Computed values

r2SCAN+D3(BJ) predicts that the (111) surface of Cu (space group Fm-3m) (4.2 Å film) has a density of states within about 0.2 eV of the Fermi level of 0.334 states/eV per atom.

DFT (PBE) predicts that the (10-11) surface of Sc2O3 (space group P-3m1) (10.3 Å film) has an ionization energy of 2.37 eV.

DFT-LDA gives the (1 1 0) surface of TiSnS<sub>4</sub> (space group Imma) (7.5 Å thin film) an ionization energy of 6.16 eV.

DFT (PBE) predicts that the point defect Sc<sub>Zr</sub> (site 1 of 2) in HfZr<sub>2</sub>GeO<sub>8</sub> (space group Pm) (1 out of 4) (remark: doubtful: it includes the strain energy of another functional's geometry) has a substitution energy of 2.55 eV.